A (100) film of BaZn2Sb2 (about 13 Å thick (on the ordered crystal's own axes)) was studied in r2SCAN, where its D(E) averaged from about 0.2 eV below to about 0.2 eV above E_F equals 0.336 states/eV per atom. Hf3ZrC4 [P4/mmm] was studied in r²SCAN+rVV10+SOC, where its D(E) averaged from about 0.2 eV below to about 0.2 eV above E_F equals 0.124 states/eV per atom. Co8Si [I4/mmm] was studied in PBEsol, where its D(E) averaged from about 0.2 eV below to about 0.2 eV above E_F equals 1.018 states/eV per atom, its spin polarisation in the vicinity of the Fermi level equals -54.51 %, its G_VRH equals 111.1 GPa, its E_VRH equals 288.8 GPa, its single-crystal elastic constant C11 equals 414.3 GPa and its single-crystal elastic constant C12 equals 111.1 GPa. The (11-20) surface of rhombohedral Cu4Ag2Ni [R3m] (4.0 Å film) was studied in HSEsol (remark: doubtful), where its D(E) averaged from about 0.2 eV below to about 0.2 eV above E_F equals 0.207 states/eV per atom and its spin polarisation in the vicinity of the Fermi level equals -6.42 %. Within r2SCAN, the (100) surface of tetragonal FeTi4 [I4/m] (7.1 Å film) is found to have a D(E) averaged from about 0.2 eV below to about 0.2 eV above E_F of 1.268 states/eV per atom. Within HSE06, the (010) surface of orthorhombic Pt5Rh6Ta [Cmmm] (17.4 Å film) is found to have a D(E) averaged from about 0.2 eV below to about 0.2 eV above E_F of 0.800 states/eV per atom. The (110) surface of tetragonal Ga4PdSc5 [P4/mmm] (9.4 Å film) was studied in r2SCAN, where its D(E) averaged from about 0.2 eV below to about 0.2 eV above E_F equals 0.748 states/eV per atom. Within r2SCAN, a (110)-cut slab of Ag7Pt3 (about 9 Å thick ({111} on the underlying cubic axes), with Cu for the outermost Ag) (remark: doubtful) is found to have a D(E) averaged from about 0.2 eV below to about 0.2 eV above E_F of 0.475 states/eV per atom. The (001) surface of orthorhombic GaInCa3 [Cmcm] (7.9 Å film) was studied in HSE06 (remark: doubtful), where its D(E) averaged from about 0.2 eV below to about 0.2 eV above E_F equals 0.662 states/eV per atom. The (100) surface of tetragonal Mo4Zr [I4/m] (7.2 Å film) was studied in PBEsol, where its D(E) averaged from about 0.2 eV below to about 0.2 eV above E_F equals 0.918 states/eV per atom. The (100) surface of tetragonal Nb6Ta [I4/mmm] (8.2 Å film) was studied in PBEsol, where its D(E) averaged from about 0.2 eV below to about 0.2 eV above E_F equals 0.971 states/eV per atom. A (100)-cut slab of TaSiP (about 8 Å thick (on the ordered crystal's own axes)) was studied in PBEsol+SOC, where its D(E) averaged from about 0.2 eV below to about 0.2 eV above E_F equals 0.432 states/eV per atom.